Ca3PBrCl2 [P4/mmm]
functional: DFT-PBEsol
longitudinal wave speed c_L in a polycrystal: 5.392 km s⁻¹
v_t (polycrystal): 3.187 km s⁻¹
θ_D from elastic constants: 353.5 K

1T-HfS2 [P-3m1], Re substituting for Hf, 1 in 9
functional: DFT-PBEsol
total spin moment per cell: 3 μB
largest local spin magnetic moment μ_spin: 2.120 μB

MgCdSeTe [R3m], (11-20) surface, 4.4 Å film
functional: PET-MAD-S 1.6 (machine-learned potential)
surface energy σ: 0.30 J/m²

CaZn2Si2 [I4/mmm], arsenic atom occupying a silicon lattice site, 1 in 10
functional: r2SCAN+SOC
density of electronic states g(E) within roughly 0.4 eV on either side of the Fermi level: 0.250 states/eV per atom

SrHN [Cmcm], (001) surface, 13.6 Å film
functional: SCAN
remark: doubtful: it includes the strain energy of another functional's geometry
surface energy σ: 0.39 J/m²

CaGe2 [P-3m1], Y substituting for Ca (7-fold site), 1 in 12
functional: DFT-r2SCAN
unit-cell parameter a: 3.986 Å
c-axis lattice parameter: 20.52 Å
average bond length at the dopant site (7 nearest neighbors): 3.020 Å
change in average atomic volume: -0.516 %

Ta2WMo2 [Fmm2], (010) surface, 6.8 Å film
functional: EAM (force field)
surface energy σ: 2.21 J/m²

Ni2CuIn2 [P3m1], (11-20) surface, 8.4 Å film
functional: DFT-PBEsol
surface energy σ: 1.20 J/m²